When Hf_i in baddeleyite-type hafnium dioxide (net spin 0 μB at charge 0 and 1 μB at charge -1) is calculated with HISS (remark: a lower electronic state was found; such values missed their lab check), the relaxation energy (charge 0, from the geometry of charge -1) is 0.75 eV, the Huang Rhys factor (charge 0, from the geometry of charge -1) is 45, the effective phonon energy (charge 0, along the 0/-1 configuration coordinate) is 11 meV and the effective phonon energy (charge -1, along the 0/-1 configuration coordinate) is 17 meV.